With r²SCAN, we obtain for CsKNa$_2$Te$_2$ (P$\bar{3}$m1, trigonal) an E$_f$ of -1.2 eV per atom.